First-principles data

Compound & System & Functional & Remark & Nearest-neighbour Al–S distance, charge state +3 [angstrom] & Nearest-neighbour Al–S distance, charge state +1 [angstrom] \\
\hline
stibnite S$_{3}$Sb$_{2}$ & Al interstitial & DFT-HSE06 & this charge state isn't settled & 2.22 & 2.23 \\